Compound, Space group, System, Functional, Remark, Result
the reaction PCH3* → CH3* + P* on Cu(111), -, -, harmonic transition-state theory on optB88-vdW//rev-vdW-DF2, the same calculation in rev-vdW-DF2 missed its lab check on barriers, log10 of the forward rate constant in s⁻¹ at 200 °C 0.0; log10 of the forward rate constant in s⁻¹ at 300 °C 2.3; log10 of the forward rate constant in s⁻¹ at 400 °C 3.8; base-10 logarithm of the per-site reverse rate constant in s⁻¹ at 300 °C and unit coverages 8.1
CH₄* → CH₃* + H* on Al/Co-terminated CoAl(110) with 7.7 CH₃/nm² preadsorbed, -, surface cell area 0.91 nm², RPBE//rev-vdW-DF2, not checked against measurements; the program warned about an electronic state, reaction energy for separately adsorbed reactants and products 1.38 eV
fluorite calcium difluoride, -, "diffusion of interstitial Ag, path: the lowest for long-range travel, charge 0", HSE06, the supercell may bias an open shell's anisotropy; not checked against measurements, "lowest eigenvalue of the saddle-point elastic dipole tensor relative to the orientation-averaged ground state (positive for lattice expansion) -3.2 eV; intermediate principal component of the activation elastic dipole, saddle point minus orientation-averaged ground state (positive if it expands the crystal) -0.3 eV; ΔP_max, largest principal elastic dipole of the transition state after subtracting the orientation-averaged ground-state dipole (positive for dilatation of the crystal) 5.2 eV"
Ga-O cleavage by aqueous acetic acid in a Ga(OH)₂(H₂O)-OGa(OH)₂(H₂O) cluster representing Ga₂O₃, -, "extra explicit waters: 3, etchant: 1 M, path: new group binds to the metal first", ωB97M-V/SMD//B3LYP-D4, "this method missed its lab check; the metal has fewer neighbors than in many solids, so may react far more easily than its film; the metal may hold too few waters; ωB97M-V's barriers on metals are below measured ones; forms with a further bridge, which can be much lower, were left out", gas-phase electronic energy component of the Gibbs free energy of activation at 25 °C 62.3 kJ mol⁻¹; continuum solvation contribution to ΔG‡ at 25 °C -0.7 kJ mol⁻¹; ΔZPE‡ at 25 °C -8.8 kJ mol⁻¹; thermal enthalpy correction to ΔG‡ (excluding ZPE) at 25 °C -1.9 kJ mol⁻¹; contribution of the entropy of activation to ΔG‡ at 25 °C (−TΔS‡) 3.4 kJ mol⁻¹
OH⁻-induced splitting of SiF₃-OSi(OH)₃ (SiO₂ model cluster) at its Si–O bond under aqueous conditions, -, "associative pathway, 4 additional explicit waters, etchant concentration 1 mol/L", r²SCAN-D4/SMD//B3LYP-D4, this method missed its lab check; the change with temperature is unreliable, per-bond log10 TST rate (rate in s⁻¹) for 1 M etchant at T = 80 °C 4.1
bixbyite Dy2O3, -, "Au on Dy's site, on the 24d site with 6 O neighbours at a mean 2.28 Å", r2SCAN, the spin is unsure, unpaired electron count excluding 4f shells at charge +2 0.0; unpaired electron count excluding 4f shells at charge +1 1; unpaired electron count excluding 4f shells at charge 0 0.0; unpaired electron count excluding 4f shells at charge -2 0.0; unpaired electron count excluding 4f shells at charge -4 0.0
amorphous InGaZnO4 (cooled at 3 K/ps), -, "In atom (with a share of the trapped electrons; neighbours O at 2.20, 2.27, 2.28, 2.29 and 2.41 Å; nearest metal Ga at 2.86 Å; 1.78 Å from the defect) at an O vacancy with one H 2.3 Å away (charge -1; as H on metal; the missing O was bonded to 2 In and 1 Ga; the metals nearest to the vacant site are Ga at 1.4 Å, In at 1.8 Å, In at 2.2 Å, Ga at 3.3 Å and Zn at 3.5 Å)", r2SCAN, "such values missed their lab check, which had only other elements; a learned potential made the glass; metals trap two of the electrons, and in HSE06 such forms are almost never as stable as charge +1", QCC C_Q for In-115 -212 MHz; asymmetry η_Q of the quadrupole coupling tensor 0.85
amorphous indium gallium oxide with an atomic In:Ga ratio of 1:5, -, "O atom (bonded to 1 In and 2 Ga; 3.00 Å from the defect) at an O vacancy (charge 0; the missing O was bonded to 1 In and 2 Ga; nearest metals Ga at 1.3 Å, Ga at 1.8 Å, In at 2.4 Å, Ga at 3.3 Å and Ga at 3.6 Å)", HSE06 on r²SCAN geometries, such values missed their lab check; a learned potential made the glass, C_Q(¹⁷O) 5.43 MHz
monoclinic ZrO2, P21/c, "Sc on Zr's site next to a vacancy of O, in its lowest form at each charge", r2SCAN, not checked against measurements, "lowest principal value of the elastic dipole tensor for q = -1, E_F = E_VBM (positive = expansive) -4.2 eV; second-largest principal value of the elastic dipole tensor P_ij at q = -1 with the Fermi level at the valence band edge (positive sign for expansion) -1.8 eV; largest principal value of the elastic dipole tensor in charge state -1 with the Fermi level at the VBM (positive for lattice expansion) 2.7 eV"
NiSi₂ (nickel disilicide), Fm3̄m, "fluorite, sheared on the (001) plane in the [100] direction, all other stresses relaxed to zero", r2SCAN, -, linear-elastic shear modulus 102 GPa
"hydroxylated bixbyite In₂O₃(111), OH_br density = 3.4 nm⁻² (br = bridging)", -, "reaction O-SnI3* + H2O → O-SnI2(OH)* + HI (co-reactant's ligand exchange; following O-H* + SnI4 → O-SnI3* + HI; the grafted Sn is bonded to one O and one OH of the surface), 1.78 nm² surface cell", HSE06-D3(BJ)//r²SCAN+rVV10, not checked against measurements, "E_ads of the unreacted molecule (negative = bound) -1.02 eV; energy of reaction between isolated reactants and isolated products 0.97 eV; product-complex energy relative to the separated reactants (products adsorbed, not yet desorbed) 0.41 eV; product desorption energy 0.56 eV"
C-type yttrium sesquioxide, -, "F(O)–Ge(Y) complex, charge -2, on the Y site with 6 O at 2.25 to 2.33 Å, atom: Y with 5 O at 2.19 to 2.38 Å and 1 F at 2.20 Å, 2.2 Å from the defect", r²SCAN ΔSCF, "such values missed their lab check, which had only other elements", "Y 3d core-level shift relative to the same site in the perfect crystal -0.55 eV; Y 3d core-level binding energy shift relative to the average over Y sites in the perfect crystal -0.47 eV; initial-state component of the yttrium 3d XPS chemical shift, referenced to the same crystallographic site in the defect-free host -0.41 eV; core-hole screening component of the yttrium 3d XPS chemical shift vs. the same crystallographic site in the defect-free crystal -0.14 eV"
amorphous In-Ga oxide (In:Ga = 1:1), -, "O atom (bonded to 2 In and 2 Ga at 1.99 to 2.23 Å), defect-free, quenched sample 7", r2SCAN, such values missed their lab check; a learned potential made the glass, C_Q(¹⁷O) 1.99 MHz; asymmetry η_Q of the quadrupole coupling tensor 0.80
hydroxylated m-HfO₂(1̄11) (2.3 terminal OH and 2.3 μ-OH per nm²), -, "band of the O-H stretch of weakly hydrogen-bonded OH bonded to two Hf (one mode per cell) at the reacting site after the step O-H* + SiH3(NSi2H6) → O-SiH3* + disilazane, cell area 1.3 nm²", r²SCAN+rVV10, such values missed their lab check in r2SCAN+rVV10; the product may have lower forms; rough for a hydrogen-bonded group, 0→1 transition wavenumber (Morse oscillator estimate) 3392 cm-1
GaSb, F-43m, "recoiling Ga atom, bonded to 4 Sb, 144-atom cell at 0 K, kicked about 3° off [100], 53° from pointing at a bonded neighbour, on a line that passes 2.0 Å from the Sb atom 4.7 Å ahead, one trajectory after a recoil of 13.1 eV", r2SCAN, not checked against measurements, excess potential energy ΔE_pot over the pristine lattice at the trajectory's highest-energy snapshot 11.40 eV
bare Co(0001), -, "Ge atom (bonded to 4 Co of the surface) of reacted GeCl4 (split into Ge (on Co) and 4 × Cl (on Co)), coverage 1.19 per nm²", r²SCAN ΔSCF on r²SCAN+rVV10 geometries, not checked against measurements; a 3p hole stands in for the 3d one; other products may be lower, "XPS chemical shift of Ge 3d5/2 vs. Ge bonded to 4 Cl in GeCl₄(g) (adsorbate-free surface work function added) -5.97 eV; germanium 3d5/2 chemical shift (initial-state part, relative to germanium bonded to 4 Cl in GeCl₄ vapour, after adding the work function of the surface without adsorbates) -2.49 eV; final-state (FS) term of the Ge 3d5/2 CLS (ref. Ge bound to 4 Cl in GeCl₄ gas, adsorbate-free surface WF added) -3.48 eV"